{"formula": "Ga5InN6", "sg": "R3", "xc": "DFT (PBEsol)", "electron effective mass [m_e]": 0.14}
{"formula": "SnGeO2", "sg": "Pmn21", "xc": "rev-vdW-DF2", "remark": "doubtful", "electron effective mass [m_e]": 0.51}
{"formula": "Cu7 In1 O4", "sg": "R-3m", "xc": "DFT (PBE)", "remark": "doubtful: the gap is so narrow that the bands may be inverted", "electron effective mass [m_e]": 0.16}
{"formula": "Al1 Nb1 O6 Sr2", "sg": "P4/mmm", "case": "(100) biaxial strain, ε = -1%", "xc": "PW91", "remark": "doubtful", "electron effective mass [m_e]": 0.41}
{"formula": "HfO2", "sg": "P42/nmc", "xc": "DFT (PBE)", "electron effective mass [m_e]": 0.82}
{"formula": "La1 Na1 O1 S1", "sg": "P4/nmm", "xc": "DFT (PBEsol)", "electron effective mass [m_e]": 0.46}
{"formula": "ordered Sc0.5In0.5N", "sg": "R-3m", "xc": "DFT (PBE)", "electron effective mass [m_e]": 0.42}
{"formula": "Nb2 O10 Ta1 V1", "sg": "Pm", "xc": "r²SCAN+D3(BJ)", "remark": "doubtful", "electron effective mass [m_e]": 1.48}
{"formula": "Se1 Te1 V1", "case": "two-dimensional structure, uniaxial strain εxx = +1%, x ∥ shortest lattice vector", "xc": "DFT (PBEsol)", "remark": "doubtful: the gap is so narrow that the bands may be inverted", "electron effective mass [m_e]": 0.47}
{"formula": "ordered W0.5Mo0.5Te2", "sg": "P-6m2", "case": "ε_biax = +4.5% in the (0001) plane, all other strains zero", "xc": "rev-vdW-DF2", "electron effective mass [m_e]": 0.70}
{"formula": "ordered W0.75Mo0.25Se2", "sg": "Imm2", "case": "under uniaxial strain of +3% in the [001] direction, other dimensions fixed", "xc": "GFN1-xTB (tight binding)", "electron effective mass [m_e]": 0.84}
{"formula": "high-temperature clinoenstatite (MgSiO3)", "sg": "C2/c", "xc": "DFT (PBE)", "electron effective mass [m_e]": 0.41}
{"formula": "ordered AlTe0.25Se0.25S0.5", "sg": "P3m1", "case": "under uniaxial strain of +3% in the [11-20] direction, other dimensions fixed", "xc": "DFT (LDA)", "electron effective mass [m_e]": 0.58}
{"formula": "ordered Sc0.5In0.25Al0.25N", "sg": "C2/m", "case": "+3% shear, axes [100] and [010]", "xc": "DFT (PBE)", "electron effective mass [m_e]": 0.63}
{"formula": "In1 N6 Sc5", "sg": "Cmmm", "xc": "DFT (PBE)", "electron effective mass [m_e]": 0.28}
{"formula": "ordered Ga0.5Al0.5As", "sg": "P3m1", "case": "ε_biax = +3.6% in the (0001) plane, all other strains zero", "xc": "revPBE+SOC", "electron effective mass [m_e]": 0.06}